## 1L-ZrS3/Co(0001)
r²SCAN+rVV10 with HSE06 band edges results
remark: the sheet didn't stay whole; this method failed a lab check: a barrier's change between two contacts, against spectra
electron barrier: 0.153 eV
hole barrier: 1.87 eV